Computed values

hydroxylated α-Al2O3(0001) surface with 15.3 bridging OH groups per nm², C atom (in a molecule with no bond to the surface; bonded to N and 3 C; one of 2 alike) of intact adsorbed SiH2(NHtBu)2, coverage 0.73 × 10¹⁴ cm⁻² by PBEsol ΔSCF on r2SCAN+rVV10 geometries (remark: its lab check passed, but had no case like this) -> core-level C 1s binding energy (from the vacuum level of the adsorbate-free surface, calibrated to one measured line) 290.71 eV
hydroxylated α-cristobalite SiO2(101) (single silanols, 4.9 OH/nm²), C atom (bonded to H, O and 2 C) of intact adsorbed GaMe2(OiPr), coverage 0.61 × 10¹⁴ cm⁻² by PBEsol ΔSCF on r2SCAN+rVV10 geometries (remark: its lab check passed, but had no case like this) -> core-level C 1s binding energy (from the vacuum level of the adsorbate-free surface, calibrated to one measured line) 291.87 eV
Ru(0001), with a quarter layer of O in hcp hollows (2×2), C atom (bonded to H, 2 C and Pt) of intact adsorbed Pt(MeCp)Me3, coverage 0.99 per nm² by PBEsol ΔSCF on r2SCAN+rVV10 geometries (remark: its lab check passed, but had no case like this; partly dissociated, with a bond stretched by over 18%) -> core-level C 1s binding energy (from the Fermi level, calibrated to one measured line) 283.76 eV
pristine p(2×2)-reconstructed Si(100) with buckled dimers, C atom (bonded to 2 H, N and C; C-N 1.49 Å, C-C 1.52 Å; one of 2 alike) of intact adsorbed Zr(NEtMe)4, coverage 0.42 × 10¹⁴ cm⁻² by PBEsol ΔSCF on r2SCAN+rVV10 geometries (remark: its lab check passed, but had no case like this; partly dissociated, with a bond stretched by over 18%) -> core-level C 1s binding energy (from the vacuum level of the adsorbate-free surface, calibrated to one measured line) 290.79 eV
bare Cu2O (111) substrate, C atom (in C11H19O2; bonded to O and 2 C; one of 2 alike) of reacted 2,2,6,6-tetramethyl-3,5-heptanedione (enol) (split into C11H19O2 (on Cu) and H (on O)), coverage 0.81 × 10¹⁴ cm⁻² by PBEsol ΔSCF on r2SCAN+rVV10 geometries (remark: its lab check passed, but had no case like this; another termination may be more stable; the surface is metastable, as it has a lower form; includes a rearrangement of the slab; other products may be lower; less sure, as electrons probably drifted into a level that the hole pulls down) -> core-level C 1s binding energy (from the vacuum level of the adsorbate-free surface, calibrated to one measured line) 291.57 eV
hydroxylated (-111) face of monoclinic-phase HfO2 bearing 2.3 terminal and 2.3 bridging OH groups per square nanometer, C atom (in C6H15O3Ti; bonded to 3 H and C; one of 4 alike) of the adsorbed product of the step O-Ti(OiPr)3* + H2O → O-Ti(OH)(OiPr)2* + iPrOH (earlier: Ti(OiPr)4 binds at O-H and loses OiPr as iPrOH), coverage 0.76 × 10¹⁴ cm⁻² by PBEsol ΔSCF on r2SCAN+rVV10 geometries (remark: its lab check passed, but had no case like this; the product may have lower forms) -> core-level C 1s binding energy (from the vacuum level of the adsorbate-free surface, calibrated to one measured line) 289.74 eV
adsorbate-free Mo(110), C atom (in C14H20HfO; bonded to 3 H and Hf, and to 2 Mo of the surface) of reacted Hf(MeCp)2Me(OMe) (rearranged), coverage 0.65 × 10¹⁴ cm⁻² by RPBE ΔSCF on r2SCAN+rVV10 geometries (remark: its lab check passed, but had no case like this; other products may be lower) -> core-level C 1s binding energy (from the Fermi level, calibrated to one measured line) 283.95 eV
NH2- and NH-covered beta-phase Si3N4(0001) (6.0 and 6.0 per nm², respectively), C atom (in C8H21N3Ta; bonded to 3 H and C; one of 5 alike) of the adsorbed product of the step N-Ta(NtBu)(NEt2)2* + NH3 → N-Ta(NtBu)(NH2)(NEt2)* + HNEt2 (earlier: Ta(NtBu)(NEt2)3 binds at N-H and loses NEt2 as HNEt2), coverage 0.67 × 10¹⁴ cm⁻² by PBEsol ΔSCF on r2SCAN+rVV10 geometries (remark: its lab check passed, but had no case like this; the product may have lower forms) -> core-level C 1s binding energy (from the vacuum level of the adsorbate-free surface, calibrated to one measured line) 289.04 eV
bare Al(111), C atom (in C4F4; bonded to C, and to 3 Al of the surface) of reacted hexafluorobutadiene (split into 2 × F (on Al) and C4F4 (on Al)), coverage 0.91 per nm² by PBEsol ΔSCF on r2SCAN+rVV10 geometries (remark: its lab check passed, but had no case like this; other products may be lower) -> core-level C 1s binding energy (from the Fermi level, calibrated to one measured line) 282.70 eV
hydroxylated monoclinic ZrO2 (-111) facet with 4.5 μ-OH groups per nm², C atom (bonded to 3 H and N; one of 6 alike) of intact adsorbed ZrCp(NMe2)3, coverage 0.75 × 10¹⁴ cm⁻² by HSE06 ΔSCF on r2SCAN+rVV10 geometries (remark: its lab check passed, but had no case like this; partly dissociated, with a bond stretched by over 18%; a bond of the surface opens) -> core-level C 1s binding energy (from the vacuum level of the adsorbate-free surface, calibrated to one measured line) 289.70 eV
pristine hexagonal La2O3(0001), C atom (in CHO2; bonded to H and 2 O) of reacted HCOOH (split into CHO2 (on La) and H (on O)), coverage 0.83 × 10¹⁴ cm⁻² by HSE06 ΔSCF on r2SCAN+rVV10 geometries (remark: its lab check passed, but had no case like this; other products may be lower; a little less sure, as it converged slowly) -> core-level C 1s binding energy (from the vacuum level of the adsorbate-free surface, calibrated to one measured line) 293.31 eV
pristine p(2×2)-reconstructed Ge(100) with buckled dimers, C atom (bonded to H, N and C; C-N 1.34 Å, C-C 1.41 Å) of intact adsorbed pyrrole, coverage 0.78 × 10¹⁴ cm⁻² by HSE06 ΔSCF on r2SCAN+rVV10 geometries (remark: less sure, as electrons probably drifted into a level that the hole pulls down) -> core-level C 1s binding energy (from the vacuum level of the adsorbate-free surface, calibrated to one measured line) 290.44 eV
adsorbate-free Co(0001), C atom (bonded to 2 H, C and Al; C-C 1.53 Å, C-Al 2.03 Å) of intact adsorbed AlEt3, coverage 1.19 × 10¹⁴ cm⁻² by PBEsol ΔSCF on r2SCAN+rVV10 geometries (remark: its lab check passed, but had no case like this; partly dissociated, with a bond stretched by over 18%; at best metastable, as a reacted form is lower) -> core-level C 1s binding energy (from the Fermi level, calibrated to one measured line) 283.28 eV
hydroxylated wurtzite ZnO(0001), with 5.6 bridging OH per nm², C atom (bonded to O and Mo, and to O of the surface) of intact adsorbed Mo(CO)6, coverage 0.92 per nm² by PBEsol ΔSCF on r2SCAN+rVV10 geometries (remark: its lab check passed, but had no case like this; the slab has an unscreened polarization field; the slab's own field lowers the top's lines by roughly 0.2 eV against the substrate's; a bond of the surface opens; less sure, as electrons probably drifted into a level that the hole pulls down) -> core-level C 1s binding energy (from the vacuum level of the adsorbate-free surface, calibrated to one measured line) 289.78 eV
adsorbate-free Rh(111), C atom (in a molecule with no bond to the surface; bonded to 3 H and C; one of 4 alike) of intact adsorbed SiH3(NiPr2), coverage 1.01 × 10¹⁴ cm⁻² by RPBE ΔSCF on r2SCAN+rVV10 geometries (remark: its lab check passed, but had no case like this; at best metastable, as a reacted form is lower) -> core-level C 1s binding energy (from the Fermi level, calibrated to one measured line) 284.01 eV
bare RuAl (110) substrate, C atom (bonded to H and 2 C, and to Al of the surface) of intact adsorbed phenol, coverage 1.00 × 10¹⁴ cm⁻² by r2SCAN ΔSCF on r2SCAN+rVV10 geometries (remark: its lab check passed, but had no case like this) -> core-level C 1s binding energy (from the Fermi level, calibrated to one measured line) 284.29 eV